Simulation summary

monolayer PdSe2 on Cd(10-10) / r2SCAN+rVV10 / vacuum level change (sheet-covered minus bare surface) 0.420 eV
monolayer α-In<sub>2</sub>Se<sub>3</sub> (tetrahedral In down)/Cd(10-10) interface / r2SCAN+rVV10 / vacuum level change (sheet-covered minus bare surface) 1.349 eV
monolayer ZrSe<sub>2</sub>/Zn(10-10) interface / r2SCAN+rVV10 / vacuum level change (sheet-covered minus bare surface) 0.719 eV
monolayer MoTe<sub>2</sub>/Cd(10-10) interface / r2SCAN+rVV10 / vacuum level change (sheet-covered minus bare surface) 0.025 eV